Crystal & System & Theory & Remark & Initial-state chemical shift of the O 1s binding energy from its mean in the defect-free film [eV] & Initial-state oxygen 1s core-electron binding energy minus that of the same atom without the defect [eV] \\
\hline
InGaZnO$_{4}$ in a low-density amorphous state at 5.53 g/cm³ & O atom (bonded to 2 Ga and 1 Zn; 3.43 Å from the defect) at an O vacancy (charge +2; the missing O was bonded to 2 In and 2 Ga; nearest metals In at 2.3 Å, Ga at 2.5 Å, In at 2.6 Å, Ga at 3.0 Å and Ga at 3.3 Å) & DFT-r2SCAN & not checked against measurements; a learned potential made the glass; without the cell's charged background, about 0.2 eV higher per unit of positive charge; with the core hole its sign may differ & -0.41 & -0.05 \\
amorphous InGaO_x (In/Ga = 3/1) & O atom (bonded to 3 Ga; 2.76 Å from the defect) at interstitial H (charge -1; as H on metal; nearest metals In at 1.8 Å, In at 2.0 Å, Ga at 3.3 Å, Ga at 3.4 Å and Ga at 3.5 Å) & DFT-r2SCAN & not checked against measurements; a learned potential made the glass; usually not the lowest form at this charge; includes a lasting rearrangement of the glass; without the cell's charged background, about 0.2 eV higher per unit of positive charge; with the core hole its sign may differ & 0.49 & -0.28 \\